Calculated properties

Formula & System & Method & Remark & E$_b$,p (classical, CC diagram, q = 0 before capture) [eV] \\
\hline
wurtzite GaN & Pb-for-Ga substitution (PbGa), N↑ − N↓ equivalent to 0 μB at q = +1 and 1 μB at q = 0 & DFT-HSE06 & such barriers missed their lab check, and real ones can be far lower & 1.51 \\